Computed values

tricopper silicide (I4/mmm, #139) was studied in r²SCAN, where its lowest bare plasma energy over all polarisations equals 6.92 eV and its lowest bulk plasmon energy equals 18.25 eV. Within r²SCAN, Ru4Al3B2 (P4/mmm, #123) is found to have a lowest bare plasma energy over all polarisations of 2.83 eV. Nb7S8 (P3m1, #156) was studied in r²SCAN, where its lowest bare plasma energy over all polarisations equals 1.50 eV. W2Si (Fddd, #70) was studied in r²SCAN, where its lowest bare plasma energy over all polarisations equals 2.78 eV, its lowest bulk plasmon energy equals 22.93 eV and its hyperbolic window width equals 0.00 eV. Within r²SCAN, MgTa3B8 (P6/mmm, #191) is found to have a lowest bare plasma energy over all polarisations of 4.18 eV and a lowest bulk plasmon energy of 22.46 eV. MgIr3Al2 (P4/mmm, #123) was studied in r²SCAN, where its lowest bare plasma energy over all polarisations equals 5.83 eV, its lowest bulk plasmon energy equals 19.81 eV and its hyperbolic window width equals 0.00 eV. Pt5B2 (C2/c, #15) was studied in r²SCAN, where its lowest bare plasma energy over all polarisations equals 4.77 eV and its lowest bulk plasmon energy equals 21.73 eV. Within r²SCAN, TiMo2C2 (C2/c, #15) is found to have a lowest bare plasma energy over all polarisations of 3.38 eV, a lowest bulk plasmon energy of 23.82 eV and a hyperbolic window width of 0.00 eV. Pd6PtIn (C2/m, #12) was studied in r²SCAN, where its lowest bare plasma energy over all polarisations equals 3.70 eV and its lowest bulk plasmon energy equals 21.86 eV. Within r²SCAN, V6SiC4 (Cmcm) is found to have a lowest bare plasma energy over all polarisations of 2.18 eV, a lowest bulk plasmon energy of 23.35 eV and a hyperbolic window width of 0.00 eV. Within r²SCAN, Nb4B3C2 (Cmcm, #63) is found to have a lowest bare plasma energy over all polarisations of 2.09 eV. Within r²SCAN, orthorhombic dicobalt silicide is found to have a lowest bare plasma energy over all polarisations of 2.71 eV, a lowest bulk plasmon energy of 22.33 eV and a plasmonic FOM (−Re ε/Im ε) at 633 nm of 0.04. FePd2Pt2 (I4/mmm) was studied in r²SCAN, where its lowest bare plasma energy over all polarisations equals 2.14 eV, its lowest bulk plasmon energy equals 22.46 eV and its hyperbolic window width equals 0.00 eV. Within r²SCAN, Pt5AgP (P4/mmm, #123) is found to have a lowest bare plasma energy over all polarisations of 5.35 eV and a lowest bulk plasmon energy of 23.58 eV.